Simulation summary

Q: What does DD-PBE0 on HSE06 geometries give for a vacancy–lanthanum defect pair (v_O–La_Hf) in ferroelectric orthorhombic hafnium(IV) oxide (charge 0, spin 1/2, on the O site with 3 Hf at a mean 2.10 Å, about C1 symmetry, nucleus: O with 4 Hf at 2.09 to 2.32 Å, 2.2 Å from the atom with the most spin) (remark: the electron may be partly the host's own)?
A: The ¹⁷O Fermi contact term is -18.4 MHz, the A_dip(¹⁷O) (A∥ = A_iso + 2A_dip) is -5.49 MHz, the oxygen-17 quadrupole coupling constant (QCC) is -0.89 MHz and the spin density integrated over the atom's Voronoi cell is 0.085 electrons.

Q: What does DD-PBE0 on HSE06 geometries give for a titanium–lanthanum defect pair (Ti_Zr–La_Zr) in monoclinic zirconium(IV) oxide (charge -2, spin 1/2, about C1 symmetry, nucleus: O with 1 Ti at 1.92 Å, 1 Zr at 2.05 Å and 1 La at 2.27 Å, 1.92 Å from the atom with the most spin)?
A: The ¹⁷O Fermi contact term is 4.24 MHz, the A_dip(¹⁷O) (A∥ = A_iso + 2A_dip) is -2.52 MHz, the oxygen-17 quadrupole coupling constant (QCC) is 2.13 MHz and the spin density integrated over the atom's Voronoi cell is 0.011 electrons.

Q: What does PBEsol on HSE06 geometries give for a vacancy–hafnium defect pair (v_Al–Hf_Al) in sapphire (aluminum(III) oxide) (charge -3, spin 1/2, about C1 symmetry, nucleus: O with 3 Al at 1.84 to 1.91 Å and 1 Hf at 2.11 Å, 2.11 Å from the atom with the most spin)?
A: The ¹⁷O Fermi contact term is 3.77 MHz, the A_dip(¹⁷O) (A∥ = A_iso + 2A_dip) is -5.42 MHz, the oxygen-17 quadrupole coupling constant (QCC) is 2.51 MHz and the spin density integrated over the atom's Voronoi cell is 0.072 electrons.

Q: What does PBEsol on HSE06 geometries give for a nitrogen–iron defect pair (N_O–Fe_Ga) in β-gallium sesquioxide [C2/m] (charge +1, spin 5/2, on the Ga site with 6 O at a mean 2.00 Å and the O site with 3 Ga at a mean 1.87 Å, about Cs symmetry, nucleus: O with 2 Ga at 1.83 to 1.95 Å and 1 Fe at 1.94 Å, 1.94 Å from the atom with the most spin, mean of 2 alike)?
A: The ¹⁷O Fermi contact term is -13.5 MHz, the A_dip(¹⁷O) (A∥ = A_iso + 2A_dip) is -1.65 MHz, the oxygen-17 quadrupole coupling constant (QCC) is 3.59 MHz and the spin density integrated over the atom's Voronoi cell is 0.190 electrons.